Calculated properties

Calculations on AlSbO4 (C2/m) with HSE yield a computed band gap of 4.19 eV.

Calculations on maricite-type VMgAgO₄ with r²SCAN yield a bulk modulus B_0 of 107 GPa.

Calculations on Cu8N (Fm-3m) with r²SCAN yield a net spin moment of 0.00 μB/atom.

With derived from HSE06, and from the study of self-trapping (r2SCAN, with the carrier's self-interaction removed), with any spin-orbit correction, we obtain for rhombohedral ordered In₁.₅Al₀.₅O₃ (R-3) a computed band gap (including any spin-orbit correction) minus the self-trapped hole level depth of 2.31 eV.